rhombohedral ScTa6Cl18 (R-3) by r2SCAN → size of the Ta NMR quadrupolar coupling CQ 1029 MHz, frequency of the uppermost Ta NQR line 220 MHz
monoclinic Co2PdPt6 (C2/m) by r2SCAN → size of the Pd NMR quadrupolar coupling CQ 49.6 MHz, frequency of the uppermost Pd NQR line 14.2 MHz
hexagonal YMnCo3B (P6/mmm) by r2SCAN → size of the Co NMR quadrupolar coupling CQ 43.4 MHz, frequency of the uppermost Co NQR line 9.30 MHz, Vzz at the B nucleus -0.33 ×10²¹ V/m², asymmetry parameter of the electric field gradient at B 0.00, size of the B NMR quadrupolar coupling CQ 0.322 MHz, frequency of the uppermost B NQR line 0.161 MHz
orthorhombic NiInZrSe3 (Cmcm) by r2SCAN → size of the In NMR quadrupolar coupling CQ 13.9 MHz, frequency of the uppermost In NQR line 2.12 MHz, Vzz at the Zr nucleus -1.93 ×10²¹ V/m², asymmetry parameter of the electric field gradient at Zr 0.46, size of the Zr NMR quadrupolar coupling CQ 8.21 MHz, frequency of the uppermost Zr NQR line 2.37 MHz
orthorhombic Mg2FeCoGe2 (Ibam) by r2SCAN → size of the Ge NMR quadrupolar coupling CQ 11.4 MHz, frequency of the uppermost Ge NQR line 1.76 MHz
monoclinic C14H12CuN6NiO2 (C2/c) by r2SCAN+rVV10 → size of the Ni NMR quadrupolar coupling CQ 19.1 MHz, frequency of the uppermost Ni NQR line 9.57 MHz, Vzz at the O nucleus -13.2 ×10²¹ V/m², asymmetry parameter of the electric field gradient at O 0.86, size of the O NMR quadrupolar coupling CQ 8.16 MHz, frequency of the uppermost O NQR line 2.21 MHz
orthorhombic CuC5O2N2H3Br (Pmc2_1) by r2SCAN+rVV10 → size of the O NMR quadrupolar coupling CQ 6.54 MHz, frequency of the uppermost O NQR line 1.79 MHz, Vzz at the N nucleus -6.27 ×10²¹ V/m², asymmetry parameter of the electric field gradient at N 0.18, size of the N NMR quadrupolar coupling CQ 3.10 MHz, frequency of the uppermost N NQR line 2.47 MHz
tetragonal CaHfBi (P4/nmm) by r2SCAN+rVV10 → size of the Hf NMR quadrupolar coupling CQ 1051 MHz, frequency of the uppermost Hf NQR line 225 MHz, Vzz at the Bi nucleus 7.86 ×10²¹ V/m², asymmetry parameter of the electric field gradient at Bi 0.00, size of the Bi NMR quadrupolar coupling CQ 80.2 MHz, frequency of the uppermost Bi NQR line 13.4 MHz
tetragonal Sr2Mn2OSe2F2 (I4/mmm) by r2SCAN → size of the Mn NMR quadrupolar coupling CQ 63.3 MHz, frequency of the uppermost Mn NQR line 19.0 MHz, Vzz at the O nucleus -4.64 ×10²¹ V/m², asymmetry parameter of the electric field gradient at O 0.00, size of the O NMR quadrupolar coupling CQ 2.87 MHz, frequency of the uppermost O NQR line 0.862 MHz
Ba2MnSnO6 (Fm-3m) by r2SCAN+U → size of the O NMR quadrupolar coupling CQ 7.90 MHz, frequency of the uppermost O NQR line 2.37 MHz
tetragonal Cs2NaAuBr6 (I4/mmm) by r2SCAN+rVV10 → size of the Na NMR quadrupolar coupling CQ 5.69 MHz, frequency of the uppermost Na NQR line 2.85 MHz
K2NpI6 (R-3) by r2SCAN+rVV10 → size of the I NMR quadrupolar coupling CQ 218 MHz, frequency of the uppermost I NQR line 65.1 MHz
monoclinic Li4MnSbO6 (C2) by r2SCAN+U → size of the Sb NMR quadrupolar coupling CQ 77.8 MHz, frequency of the uppermost Sb NQR line 23.3 MHz
tetragonal ZrNi2ZnAl4 (I4/mmm) by r2SCAN → size of the Ni NMR quadrupolar coupling CQ 8.75 MHz, frequency of the uppermost Ni NQR line 4.37 MHz, Vzz at the Zn nucleus 5.25 ×10²¹ V/m², asymmetry parameter of the electric field gradient at Zn 0.00, size of the Zn NMR quadrupolar coupling CQ 15.5 MHz, frequency of the uppermost Zn NQR line 4.65 MHz
tetragonal SrPtN (P4/mmm) by r2SCAN → size of the N NMR quadrupolar coupling CQ 0.391 MHz, frequency of the uppermost N NQR line 0.293 MHz
MnGa2F6 (C2/c) by r2SCAN+U → size of the Ga NMR quadrupolar coupling CQ 50.6 MHz, frequency of the uppermost Ga NQR line 25.5 MHz
orthorhombic HfTi6Nb (Amm2) by r2SCAN → size of the Nb NMR quadrupolar coupling CQ 14.2 MHz, frequency of the uppermost Nb NQR line 2.29 MHz
monoclinic GeSbSe2I (C2/m) by r2SCAN+rVV10 → size of the I NMR quadrupolar coupling CQ 430 MHz, frequency of the uppermost I NQR line 125 MHz
monoclinic Cs2RbO (C2/m) by r2SCAN+rVV10 → size of the Rb NMR quadrupolar coupling CQ 30.3 MHz, frequency of the uppermost Rb NQR line 15.3 MHz, Vzz at the O nucleus -0.90 ×10²¹ V/m², asymmetry parameter of the electric field gradient at O 0.70, size of the O NMR quadrupolar coupling CQ 0.554 MHz, frequency of the uppermost O NQR line 0.154 MHz
tetragonal Zr4CuSi (P4/mcc) by r2SCAN → size of the Cu NMR quadrupolar coupling CQ 9.64 MHz, frequency of the uppermost Cu NQR line 4.82 MHz, Vzz at the Si nucleus 4.51 ×10²¹ V/m², asymmetry parameter of the electric field gradient at Si 0.00
trigonal BaSrMgCl6 (P-31c) by r2SCAN+rVV10 → size of the Sr NMR quadrupolar coupling CQ 22.9 MHz, frequency of the uppermost Sr NQR line 3.82 MHz, Vzz at the Mg nucleus -0.055 ×10²¹ V/m², asymmetry parameter of the electric field gradient at Mg 0.00, size of the Mg NMR quadrupolar coupling CQ 0.263 MHz, frequency of the uppermost Mg NQR line 0.079 MHz
NbPt6Al (P4/mmm) by r2SCAN → size of the Al NMR quadrupolar coupling CQ 0.371 MHz, frequency of the uppermost Al NQR line 0.111 MHz
rhombohedral FrPaBr6 (R-3m) by r2SCAN+rVV10 → size of the Br NMR quadrupolar coupling CQ 55.9 MHz, frequency of the uppermost Br NQR line 28.9 MHz
monoclinic La2MnAlS6 (P2_1/c) by r2SCAN → size of the Mn NMR quadrupolar coupling CQ 9.18 MHz, frequency of the uppermost Mn NQR line 2.44 MHz, Vzz at the Al nucleus -3.50 ×10²¹ V/m², asymmetry parameter of the electric field gradient at Al 0.96, size of the Al NMR quadrupolar coupling CQ 12.4 MHz, frequency of the uppermost Al NQR line 3.30 MHz
monoclinic Au5In2Ge2 (C2/m) by r2SCAN → size of the Ge NMR quadrupolar coupling CQ 7.96 MHz, frequency of the uppermost Ge NQR line 1.25 MHz
Tutton salt Rb2Zn(SeO4)2·6H2O by r2SCAN → size of the Zn NMR quadrupolar coupling CQ 10.3 MHz, frequency of the uppermost Zn NQR line 3.07 MHz, Vzz at the Se nucleus -1.45 ×10²¹ V/m², asymmetry parameter of the electric field gradient at Se 0.76
orthorhombic Nb2IrPd2 (Immm) by r2SCAN → size of the Pd NMR quadrupolar coupling CQ 73.5 MHz, frequency of the uppermost Pd NQR line 21.6 MHz
NiAs-type NbS (P63/mmc) by r2SCAN → size of the S NMR quadrupolar coupling CQ 3.91 MHz, frequency of the uppermost S NQR line 1.95 MHz
monoclinic AcAgCl4 (C2/m) by r2SCAN+rVV10 → size of the Cl NMR quadrupolar coupling CQ 7.06 MHz, frequency of the uppermost Cl NQR line 3.67 MHz
CuCoS4 (P2/m) by r2SCAN → size of the Co NMR quadrupolar coupling CQ 11.0 MHz, frequency of the uppermost Co NQR line 2.28 MHz
trigonal K3LaBi2O6 (P-3m1) by r2SCAN → size of the Bi NMR quadrupolar coupling CQ 561 MHz, frequency of the uppermost Bi NQR line 93.5 MHz, Vzz at the O nucleus 7.52 ×10²¹ V/m², asymmetry parameter of the electric field gradient at O 0.18, size of the O NMR quadrupolar coupling CQ 4.66 MHz, frequency of the uppermost O NQR line 1.39 MHz
ZrTi2ZnN (P4/mmm) by r2SCAN → size of the Ti NMR quadrupolar coupling CQ 56.7 MHz, frequency of the uppermost Ti NQR line 12.1 MHz, Vzz at the Zn nucleus 1.66 ×10²¹ V/m², asymmetry parameter of the electric field gradient at Zn 0.00, size of the Zn NMR quadrupolar coupling CQ 4.89 MHz, frequency of the uppermost Zn NQR line 1.47 MHz